Calculated properties

Formula	Case	Theory	Minimum C-Pt distance between adsorbate C and surface Pt [Å]
hexafluoroacetylacetone (enol) adsorbed on bare Pt(111)	coverage 0.94 per nm², intact	vdW-DF2	2.19